Simulation summary

Formula & Case & Method & Remark & log10(k$_{∞}$/k$_{coll}$) at 100 °C & log10(k$_{∞}$/k$_{coll}$) at 200 °C & log10(k$_{∞}$/k$_{coll}$) at 300 °C & log10(k$_{∞}$/k$_{coll}$) at 400 °C \\
\hline
gas-phase reaction Ti(N(CH3)2)4 + SiH3NHSiH3 → Ti(N(SiH3)2)(N(CH3)2)3 + HN(CH3)2 & second reactant: a molecular model of an imide bridge; surface modeled: silicon nitride & transition-state theory with Eckart tunneling on ωB97M-V//ωB97X-D3(BJ) & not checked against measurements; one step's saddle wasn't found in DFT & -12.2 & -11.1 & -10.3 & -9.7 \\